Calculated properties

Calculations on P substituting for Te in Y5Te (P4/mmm) (1 in 4) with OFR2 yield a DOS within ~0.4 eV of E_F of 1.343 states/eV per atom.
With DFT-PBEsol, we obtain for Co2Rh (P4/nmm) a V/N of 11.6 A^3/atom.